Calculated properties

HfZr4 [Immm] (biaxially strained by +2% in the (010) plane) was studied in PBEsol (remark: without LO-TO splitting), where its highest zone-center phonon equals 167 cm-1.